According to PBEsol, Nb2WMo2(110) surface (C2/m, No. 12) (4.2 Å film) has a γ_surf of 3.07 J m-2.